Simulation summary

PET-OMat-S (machine-learned potential) run on sudovikovite (PtSe2), aluminum at the platinum position, substitution level 1/9 (remark: doubtful: it includes the strain energy of another functional's geometry) finished: substitution energy = -0.64 eV
MACE-MPA-0 (machine-learned potential) run on Ti2NiB2 (P4/mbm), Fe substituting for Ni, 1 in 8 finished: substitution energy = -0.10 eV
DFT (LDA) run on alpha′-Ag3In (Pm-3m), lithium at the indium position, substitution level 1/8 (remark: doubtful: it includes the strain energy of another functional's geometry) finished: substitution energy = -0.57 eV
DFT (r2SCAN) run on Sr2Ir3PtGa4 (P-4m2), lithium at the gallium position (site 1 of 3), substitution level 1/16 finished: substitution energy = 1.07 eV
hybrid DFT (HSE06) run on Ga7P4Sb3 (Cm), arsenic at the antimony position (site 1 of 3), substitution level 1/9 (remark: doubtful: it includes the strain energy of another functional's geometry) finished: substitution energy = -0.77 eV
r²SCAN+D3(BJ) run on Sb10Se3 (R-3m), sulfur at the selenium position (6-fold site), substitution level 1/12 finished: substitution energy = -0.01 eV
BEEF-vdW run on Hf2Se3 (Cc), P substituting for Se (site 3 of 6), 1 in 24 (remark: doubtful: it includes the strain energy of another functional's geometry) finished: substitution energy = 0.17 eV
DFT (r2SCAN) run on CdAlSbSe (R3m), tin at the antimony position, substitution level 1/16 finished: substitution energy = 1.60 eV
DFT-PBEsol run on Ca10Bi4O3 (I4/mmm), nitrogen at the oxygen position (6-fold site), substitution level 1/6 (remark: doubtful) finished: substitution energy = 2.29 eV
vdW-DF run on Hf4N5 (I4/m), boron at the nitrogen position (4-fold site), substitution level 1/20 (remark: doubtful: it includes the strain energy of another functional's geometry) finished: substitution energy = 4.15 eV
HSE06+D3(BJ) run on TaSn2SSe5 (P3m1), Sb substituting for Sn (next to 6 Se), 1 in 8 (remark: doubtful: it includes the strain energy of another functional's geometry) finished: substitution energy = 1.10 eV
DFT (r2SCAN) run on ThCo2P2 (P4/nmm), Sb substituting for P (4-fold site), 1 in 12 finished: substitution energy = 2.50 eV
DFT (LDA) run on Zr5Sn3P (P6_3/mcm), lead at the tin position, substitution level 1/12 (remark: doubtful: it includes the strain energy of another functional's geometry) finished: substitution energy = 0.74 eV
DFT (r2SCAN) run on SrZrP2O8 (P-1), sulfur at the oxygen position (site 7 of 8), substitution level 1/32 (remark: doubtful: the cell isn't fully relaxed) finished: substitution energy = 3.73 eV
DFT-PBEsol run on Ni3Cu (Pmm2), platinum at the nickel position (site 1 of 3), substitution level 1/24 finished: substitution energy = -0.22 eV
DFT-PBEsol run on Ta4Pt5Ge5 (P1), Sn substituting for Ge (9-fold site), 1 in 10 (remark: doubtful: it relaxed to a cell whose proportions differ from the given one's by over 8%) finished: substitution energy = 0.08 eV
SevenNet-l3i5 (machine-learned potential) run on Sr2Au2Ge3 (P2_1/m), silicon at the germanium position (9-fold site), substitution level 1/12 finished: substitution energy = 0.28 eV
WC run on Ga2AlAs3 (C2), germanium at the arsenic position (site 2 of 3), substitution level 1/24 (remark: doubtful: it includes the strain energy of another functional's geometry) finished: substitution energy = 1.29 eV
DFT (r2SCAN) run on Ga3Al3AsSb5 (Pm), Sn substituting for Ga (site 1 of 3), 1 in 6 (remark: doubtful) finished: substitution energy = 1.11 eV
PET-MAD-S 1.6 (machine-learned potential) run on Zr6PdIn (Pm-3), zinc at the indium position, substitution level 1/4 finished: substitution energy = 0.57 eV
MACE-MPA-0 (machine-learned potential) run on La3Zn2Ga (P4/mmm), silver at the zinc position, substitution level 1/8 finished: substitution energy = 0.10 eV
DFT-PBEsol run on Nb3Au2 (I4/mmm), Co substituting for Au, 1 in 10 finished: substitution energy = 0.72 eV
DFT (r2SCAN) run on TaCr2 (Fd-3m), iron at the tantalum position, substitution level 1/8 finished: substitution energy = 1.27 eV
DFT-PBEsol run on Ti2Te3 (R-3), P substituting for Te, 1 in 18 finished: substitution energy = 0.04 eV